Within PBE, monoclinic Al₂Sc₃YN₆ (#8) (-1.5% [001] uniaxial strain, lateral dimensions fixed) is found to have a ⟨dNN⟩ of 2.060 Å, a shortest Sc–neighbor distance in the first coordination shell of 2.042 Å and a distance from Sc to its farthest first-shell neighbor of 2.377 Å.
Within PBE, PbZrO3 (Amm2) (+2% biaxial strain in the (001) plane, other dimensions held) is found to have a ⟨dNN⟩ of 2.124 Å, a shortest Pb–neighbor distance in the first coordination shell of 2.364 Å and a distance from Pb to its farthest first-shell neighbor of 2.706 Å.
An atomically thin sheet of ordered Cd₀.₇₅Zn₀.₂₅I₂ was studied in LDA, where its ⟨dNN⟩ equals 2.871 Å, its thickness between the outermost atoms equals 3.470 Å, its lattice constant a equals 4.102 Å, its length of lattice vector b equals 14.24 Å and its avg. NN distance at the I site (3 neighbors) equals 2.899 Å.
Within PBE+D3(BJ), trigonal WNbSe₃Te (#156) ((0001)-plane biaxial strain: +3%, cell clamped out of plane) is found to have a ⟨dNN⟩ of 2.616 Å, a shortest W–neighbor distance in the first coordination shell of 2.580 Å and a distance from W to its farthest first-shell neighbor of 2.581 Å.
Within r2SCAN, monoclinic Sc₂GeHfO₇ (#8) ((001)-plane biaxial strain: +2%, cell clamped out of plane) is found to have a ⟨dNN⟩ of 1.894 Å, a shortest Ge–neighbor distance in the first coordination shell of 1.737 Å and a distance from Ge to its farthest first-shell neighbor of 1.810 Å.
rhombohedral AlGa₃InSb₅ (#160) ((0001)-plane biaxial strain: +2%, cell clamped out of plane) was studied in PBE, where its ⟨dNN⟩ equals 2.731 Å, its shortest Ga–neighbor distance in the first coordination shell equals 2.708 Å and its distance from Ga to its farthest first-shell neighbor equals 2.762 Å.
monoclinic AlGa₂PAs₂ (#6) ((001)-plane biaxial strain: +2%, cell clamped out of plane) was studied in PBEsol, where its ⟨dNN⟩ equals 2.433 Å, its shortest Al–neighbor distance in the first coordination shell equals 2.440 Å and its distance from Al to its farthest first-shell neighbor equals 2.475 Å.
hexagonal MoWSe₂Te₂ (#187) ((0001)-plane biaxial strain: +1%, cell clamped out of plane) was studied in r2SCAN+D3(BJ), where its ⟨dNN⟩ equals 2.635 Å, its shortest W–neighbor distance in the first coordination shell equals 2.708 Å and its distance from W to its farthest first-shell neighbor equals 2.708 Å.
Within PBEsol, tetragonal AlGaMn₂Ge₂ (#99) ((110)-plane biaxial strain: -2.4%, cell clamped out of plane) is found to have a ⟨dNN⟩ of 2.452 Å, a shortest Ge–neighbor distance in the first coordination shell of 2.440 Å and a distance from Ge to its farthest first-shell neighbor of 2.743 Å.
Within PBE, orthorhombic GeZr₂O₆ (#21) (cell parameters taken from GeTi₂O₆) is found to have a ⟨dNN⟩ of 1.796 Å and an avg. NN distance at the Zr site (4 neighbors) of 1.910 Å.
akimotoite (MgSiO₃) (+2% [0001] uniaxial strain, lateral dimensions fixed) was studied in PBEsol, where its ⟨dNN⟩ equals 1.825 Å, its shortest Si–neighbor distance in the first coordination shell equals 1.779 Å and its distance from Si to its farthest first-shell neighbor equals 1.833 Å.
Within PBEsol, monoclinic Nb₂ZnCdSe₇ (#5) (cell parameters taken from CdZnNb₂S₇) is found to have a ⟨dNN⟩ of 2.397 Å and an average Se-site bond length (first coordination sphere) of 2.475 Å.
Within PBE, orthorhombic WTiHf₂Si₈ (#21) (+2.25% shear, axes [001] and [100]) is found to have a ⟨dNN⟩ of 2.571 Å, a shortest Ti–neighbor distance in the first coordination shell of 2.625 Å and a distance from Ti to its farthest first-shell neighbor of 2.885 Å.
Within PBE, tetragonal SnAl₂ (#139) (cell parameters taken from Al₂Pb) is found to have a ⟨dNN⟩ of 3.009 Å and an avg. NN distance at the Sn site (12 neighbors) of 3.267 Å.
Within r2SCAN, orthorhombic Ni₂CoSi₆ (#71) (+2% [010] uniaxial strain, lateral dimensions fixed) is found to have a ⟨dNN⟩ of 2.316 Å, a shortest Co–neighbor distance in the first coordination shell of 2.308 Å and a distance from Co to its farthest first-shell neighbor of 2.317 Å.
Within PBE, orthorhombic ordered Ta₀.₅Nb₀.₅N (#25) ((010)-plane biaxial strain: +2%, cell clamped out of plane) is found to have a ⟨dNN⟩ of 2.260 Å, a shortest Nb–neighbor distance in the first coordination shell of 2.268 Å and a distance from Nb to its farthest first-shell neighbor of 2.303 Å.
Within PBEsol, monoclinic Ni₂PdPtGe₄ (#6) ((001)-plane biaxial strain: +2.4%, cell clamped out of plane) is found to have a ⟨dNN⟩ of 2.422 Å, a shortest Ge–neighbor distance in the first coordination shell of 2.394 Å and a distance from Ge to its farthest first-shell neighbor of 3.006 Å.
tetragonal VBiO₄ (#125) ((001)-plane biaxial strain: +2%, cell clamped out of plane) was studied in PBEsol, where its ⟨dNN⟩ equals 1.861 Å, its shortest O–neighbor distance in the first coordination shell equals 1.736 Å and its distance from O to its farthest first-shell neighbor equals 1.736 Å.
Within r2SCAN, orthorhombic HgZnMg₂STe₃ (#25) ((001)-plane biaxial strain: +1%, cell clamped out of plane) is found to have a ⟨dNN⟩ of 2.612 Å, a shortest Zn–neighbor distance in the first coordination shell of 2.525 Å and a distance from Zn to its farthest first-shell neighbor of 2.648 Å.
Within PBEsol, monoclinic In₃ScO₆ (#8) (cell parameters taken from ScGa₃O₆) is found to have a ⟨dNN⟩ of 2.006 Å and an average In-site bond length (first coordination sphere) of 2.064 Å.
PdCrO2 (R-3m) (+2.4% shear strain between [0001] and [1-100]) was studied in PBE (remark: not the ground state), where its ⟨dNN⟩ equals 1.993 Å, its shortest Cr–neighbor distance in the first coordination shell equals 1.982 Å and its distance from Cr to its farthest first-shell neighbor equals 1.987 Å.
Within PBE, orthorhombic NbBiLi₂O₆ (#38) (+3% [010] uniaxial strain, lateral dimensions fixed) is found to have a ⟨dNN⟩ of 1.943 Å, a shortest Nb–neighbor distance in the first coordination shell of 1.793 Å and a distance from Nb to its farthest first-shell neighbor of 2.007 Å.
Within PBEsol, orthorhombic Ba₂Si₃ (#44) (cell parameters taken from Ba₂Ge₃) is found to have a ⟨dNN⟩ of 2.784 Å and an average Si-site bond length (first coordination sphere) of 2.386 Å.
Within PBE, rhombohedral ordered ZnSe₀.₅Te₀.₅ (#160) ((0001)-plane biaxial strain: -3%, cell clamped out of plane) is found to have a ⟨dNN⟩ of 2.489 Å, a shortest Te–neighbor distance in the first coordination shell of 2.576 Å and a distance from Te to its farthest first-shell neighbor of 2.635 Å.
Within PBE, B3 ZnO ((111)-plane biaxial strain: +2%, cell clamped out of plane) is found to have a ⟨dNN⟩ of 2.021 Å, a shortest O–neighbor distance in the first coordination shell of 2.021 Å and a distance from O to its farthest first-shell neighbor of 2.029 Å.
monoclinic CrNbP₈ (#5) (cell parameters taken from VCrP₈) was studied in PBEsol, where its ⟨dNN⟩ equals 2.199 Å and its avg. NN distance at the Nb site (6 neighbors) equals 2.405 Å.
Within r2SCAN, orthorhombic ordered W₀.₅Mo₀.₅O₃ (#74) ((100)-plane biaxial strain: +1%, cell clamped out of plane) is found to have a ⟨dNN⟩ of 1.815 Å, a shortest Mo–neighbor distance in the first coordination shell of 1.717 Å and a distance from Mo to its farthest first-shell neighbor of 1.915 Å.
Within r2SCAN, SnGe2SiO8 (C2/m) (+1% biaxial strain in the (001) plane, other dimensions held) is found to have a ⟨dNN⟩ of 1.853 Å, a shortest O–neighbor distance in the first coordination shell of 1.784 Å and a distance from O to its farthest first-shell neighbor of 2.045 Å.
Within PBEsol, an atomically thin sheet of BiSbSe₃ is found to have a ⟨dNN⟩ of 2.800 Å, a thickness between the outermost atoms of 6.927 Å, a lattice constant a of 4.046 Å, a length of lattice vector b of 7.033 Å and an average Se-site bond length (first coordination sphere) of 2.914 Å.
Within PBEsol, an atomically thin sheet of NbYSe₆ is found to have a ⟨dNN⟩ of 2.594 Å, a thickness between the outermost atoms of 6.787 Å, a lattice constant a of 3.575 Å, a length of lattice vector b of 5.264 Å and an avg. NN distance at the Y site (8 neighbors) of 2.872 Å.
orthorhombic Zr₅HfN₆ (#47) (+3.6% shear, axes [010] and [100]) was studied in PBEsol, where its ⟨dNN⟩ equals 2.262 Å, its shortest Zr–neighbor distance in the first coordination shell equals 2.269 Å and its distance from Zr to its farthest first-shell neighbor equals 2.303 Å.
Within r2SCAN, rhombohedral IrRu₅ (#155) (-3% [112̄0] uniaxial strain, lateral dimensions fixed) is found to have a ⟨dNN⟩ of 2.633 Å, a shortest Ru–neighbor distance in the first coordination shell of 2.631 Å and a distance from Ru to its farthest first-shell neighbor of 2.717 Å.